First-principles data

RhO(CH₂CHCH₂)* → Rh(CH₂CHCH₂)* + O* on Rh(100) by rev-vdW-DF2 → d_TS(Rh-O), breaking bond 2.47 Å, ν_imag of the transition state (magnitude, slab frozen) 112 cm-1, net Bader charge of the adsorbate at the transition state -0.76 e, ZPE difference between transition state and initial state 0.00 eV